Calculations on the aqueous conversion of [Zr(C9H6NO)(OH)3(H2O)] (distorted octahedral, singlet, ligand bound by 1 phenolic O and 1 ring N) to [Zr(C9H7NO)(OH)4(H2O)] (octahedral, singlet, ligand bound by 1 phenolic O, protonated at ring N) (balanced by liquid water; ligand, in any protonation state: 8-hydroxyquinolinate) with PBE0-D3(BJ)/SMD//B3LYP-D4 with no outer waters (remark: not checked against measurements) yield a standard Gibbs energy change at 25 °C of 27.7 kJ mol⁻¹.